DFT results

r2SCAN + T-matrix and Boltzmann transport predicts that Gd on C's site in C (Fd-3m) (neutral, 1 unpaired electron) (remark: this method missed its lab check; leaves out scattering by the defect's spin or reorientation; the force constants are rough; its structure depends on the supercell's size) has a lattice thermal conductivity κL (300 K, 1e17 defects/cm³) of 2260 W m-1 K-1, a lattice component of the thermal conductivity at 300 K with 1 × 10¹⁸ defects per cm³ of 2020 W m-1 K-1, a lattice thermal conductivity at 300 K for a defect concentration of 1 × 10¹⁹ cm⁻³ of 1200 W m-1 K-1, a phonon thermal conductivity at 300 K and a defect density of 1 × 10²⁰ cm⁻³ of 291 W m-1 K-1 and a kL (300 K, defect conc. 1e21 cm⁻³) of 45.2 W m-1 K-1.

r2SCAN + T-matrix and Boltzmann transport gives tin at the phosphorus position (Sn_P) in zincblende AlP (No. 216) (defect conc. 1E20/cm3, q = +1, 2 unpaired e⁻, excl. free-carrier scattering) (remark: this method missed its lab check on dopants that give free carriers; the defect's scattering is probably a little low; leaves out scattering by the defect's spin or reorientation; rough, as its electronic state depends on the k-points) a LTC at 300 K with a 20 nm boundary MFP of 9.28 W m-1 K-1, a LTC at 300 K with a 100 nm boundary MFP of 15.6 W m-1 K-1 and a LTC at 300 K with a 1000 nm boundary MFP of 20.7 W m-1 K-1.

PBEsol (partly with r2SCAN force constants) + T-matrix and Boltzmann transport gives nickel at the aluminum position (Ni_Al) in 2H-AlN (-2 charge state with 1 unpaired spin, without phonon-carrier scattering, isotropic average) (remark: the same calculation in r2SCAN missed its lab check on dopants that give free carriers; the defect's scattering is probably a little low; leaves out scattering by the defect's spin or reorientation; sensitive to a small gap between the defect's levels) a lattice thermal conductivity κL (300 K, 1e17 defects/cm³) of 311 W m-1 K-1, a lattice component of the thermal conductivity at 300 K with 1 × 10¹⁸ defects per cm³ of 299 W m-1 K-1, a lattice thermal conductivity at 300 K for a defect concentration of 1 × 10¹⁹ cm⁻³ of 241 W m-1 K-1, a phonon thermal conductivity at 300 K and a defect density of 1 × 10²⁰ cm⁻³ of 114 W m-1 K-1 and a kL (300 K, defect conc. 1e21 cm⁻³) of 37.0 W m-1 K-1.

HSE06 (partly with r2SCAN force constants) + T-matrix and Boltzmann transport gives an interstitial iron atom (Feᵢ) in wurtzite GaN (No. 186) (orientation-averaged, defect charge +1, spin moment 3 μB, neglecting scattering by free electrons and holes) (remark: the same calculation in r2SCAN missed its lab check on dopants that give free carriers; the defect's scattering is probably a little low; leaves out scattering by the defect's spin or reorientation) a lattice thermal conductivity κL (300 K, 1e17 defects/cm³) of 238 W m-1 K-1, a lattice component of the thermal conductivity at 300 K with 1 × 10¹⁸ defects per cm³ of 234 W m-1 K-1, a lattice thermal conductivity at 300 K for a defect concentration of 1 × 10¹⁹ cm⁻³ of 203 W m-1 K-1, a phonon thermal conductivity at 300 K and a defect density of 1 × 10²⁰ cm⁻³ of 114 W m-1 K-1 and a kL (300 K, defect conc. 1e21 cm⁻³) of 42.8 W m-1 K-1.